Calculated properties

Formula & Symmetry & Case & Functional & Surface energy γ [J m-2] \\
\hline
LiIrSn4 & I4/mcm & (001) surface, ending in half a plane of Li over 2 Sn & r²SCAN & 0.55 \\